CCO adsorbed on Mo(111) was studied in rev-vdW-DF2, where its nearest-neighbour C_ads–Mo_surf distance equals 2.13 Å, its nearest-neighbour O_ads–Mo_surf distance equals 2.01 Å, its internal C-C bond length of the adsorbate equals 1.45 Å and its intra-adsorbate C–O bond length equals 1.35 Å.

Within HSE06-D3//r²SCAN+rVV10, N2O adsorbed on CH3-terminated Si(111), with one CH3 on each top Si atom (coverage 0.87 per nm², reacted: CH3N2O (with CH3 from the surface, on Si)) (remark: not checked against measurements; other products may be lower) is found to have an E_ads for reactive adsorption from the gas phase (negative if exothermic) of -0.37 eV.

gaseous ZnMe(OiPr)⁻ (doublet, anion of: isopropoxo(methyl)zinc) was studied in ωB97X-D3(BJ) (remark: the ion is at best metastable), where its q_Hirshfeld(Zn) equals -0.02 e, its charge on the methyl ligand from Hirshfeld population analysis equals -0.41 e, its Hirshfeld partial charge of the isopropoxo ligand equals -0.57 e, its Hirshfeld ρ_s(Zn) equals 0.79, its spin population on the CH₃ ligand from Hirshfeld analysis equals 0.15 and its OiPr spin population (Hirshfeld) equals 0.05.

monoclinic (P21/c) Hf0.5Zr0.5O2 with Pb on 6.25% of the cation sites and compensating vacancies on 3.12% of the O sites (stress-free, one quasi-random Hf15Zr15Pb2O62 cell) was studied in DFT-PBEsol (remark: not checked against measurements), where its smallest pseudocubic lattice constant equals 5.091 Å, its intermediate-length cell edge in the pseudocubic setting equals 5.230 Å and its longest pseudocubic lattice parameter equals 5.284 Å.

CH2OH(a) → HCHO(a) + H(a) on the Ni(111) facet was studied in r²SCAN+rVV10//rev-vdW-DF2 (remark: the same calculation in rev-vdW-DF2 missed its lab check), where its energy barrier for the surface reaction from the adsorbed initial state equals 0.81 eV.

HfCl4 adsorbed on a full inhibitor layer of dichlorodimethylsilane (bound by SiMe2Cl2 + H* → SiC2H6Cl* + HCl; 2.8 per nm²), less one molecule per cell, on OH-terminated amorphous SiO2 (4.1 OH nm⁻²) (supercell area of 1.45 nm²) was studied in optB88-vdW//r²SCAN+rVV10 (remark: not checked against measurements; one patch of a glass that a learned potential made; the slab has a lower form), where its molecular ΔE_ads (negative for binding) equals -0.96 eV.

Within ωB97M-V//ωB97X-D3(BJ), the gas-phase dissociative ionization e⁻ + SnCl4(py) → SnCl3(py) + Cl⁺ + 2 e⁻ (py: pyridine) (remark: not checked against measurements) is found to have a minimum energy thermochemically required for the reaction at 0 K of 16.38 eV.

Manganese substituting for silicon (Mn_Si) in 4H-SiC (4H polytype, charge +1, spin 1, on the hexagonal site of Si, about C3v symmetry, nucleus: C with 4 Si at 1.88 to 1.90 Å, 4.73 Å from the atom with the most spin, mean of 3 alike) was studied in DFT-HSE06 (remark: may be spin-contaminated), where its A_iso(¹³C) equals -0.77 MHz, its anisotropic ¹³C HFC A_aniso (A∥ = A_iso + 2A_aniso) equals -0.40 MHz, its N↑ − N↓ in the atom's Voronoi cell equals -0.011 electrons and its p contribution to the site's PAW-sphere spin magnetisation equals -0.007 electrons.

the gas-phase insertion WO2Cl2 + SiH2 → WO2(SiH2Cl)Cl was studied in r²SCAN-D4//ωB97X-D3(BJ) (remark: the same calculation in ωB97M-V missed its lab check on transition metals' reaction enthalpies), where its enthalpy of reaction at 298 K equals -209.0 kJ mol⁻¹.

Within ωB97M-V//PBE0-D3(BJ), the gas-phase reaction Nb(NtBu)(OMe)3 → Nb(NtBu)(OMe)2 + OMe (remark: not checked against measurements) is found to have a bond-breaking enthalpy at 298 K of 434.6 kJ mol⁻¹, a Δ_rG (298 K, 1 bar) of 376 kJ mol⁻¹, a Δ_rG (500 K, 1 bar) of 335 kJ mol⁻¹ and a Δ_rG (700 K, 1 bar) of 294 kJ mol⁻¹.

Within DFT-PBEsol, diffusion of the Al self-interstitial along the Σ9 (221)[1-10] symmetric tilt grain boundary in CsCl-type NiAl (remark: not checked against measurements; the defect's lowest form includes an antisite, and might come apart) is found to have a segregation energy referenced to the identical defect in bulk NiAl (negative values favor segregation) of -4.89 eV.

Within PBE0-D3(BJ)//ωB97X-D3(BJ), the gas-phase dissociative ionization e⁻ + Zn(MeCp)2 → Zn(MeCp)⁺ + MeCp + 2 e⁻ (remark: not checked against measurements) is found to have a minimum energy thermochemically required for the reaction at 0 K of 9.83 eV.